Calculated properties

Q: What does HSE06 (relaxed in HSE06) give for the N_O defect in a-Ga-Zn-O (Ga/Zn = 1/1) (O site originally coordinated by two Ga at 1.85 and 1.89 Å and two Zn at 2.12 and 2.25 Å) (remark: a learned potential made the glass; not checked against measurements, and a related check on crystals missed; one site in one model)?
A: The energy of the oxygen vacancy filling reaction with half a molecule of N2 (defect charge 0 unfilled and -1 filled, Fermi level at the conduction band minimum, negative if favoured) is -0.53 eV and the energy of the oxygen vacancy filling reaction with half a molecule of N2 (defect charge +2 unfilled and -1 filled, Fermi level at the conduction band minimum, negative if favoured) is -1.60 eV.

Task: estimate the r2SCAN result for the F_O defect in a-Ga-Zn-O (Ga/Zn = 5/1) (O site originally coordinated by two Ga at 1.90 and 1.92 Å and two Zn at 2.01 and 2.12 Å) (remark: a learned potential made the glass; not checked against measurements; one site in one model; includes a lasting rearrangement of the glass).
Answer: energy of the oxygen vacancy filling reaction with half a molecule of F2 (defect charge 0 unfilled and +1 filled, Fermi level at the conduction band minimum, negative if favoured) -4.73 eV